a-InGaZnO4, O atom (bonded to 1 In, 1 Ga and 1 Zn; 2.65 Å from the defect) at an O vacancy holding two H (charge 0; as two H on metals; the missing O was bonded to 2 Ga and 1 Zn; nearest metals Ga at 1.9 Å, Zn at 2.1 Å, Ga at 2.5 Å, Ga at 3.1 Å and Zn at 3.4 Å) by r2SCAN (remark: not checked against measurements; a learned potential made the glass; with the core hole its sign may differ) => initial-state O 1s core-level shift (CLS) from the mean O binding energy in the defect-free film 0.02 eV, initial-state O 1s core-level shift (CLS) from the same atom's binding energy in the pristine structure 0.16 eV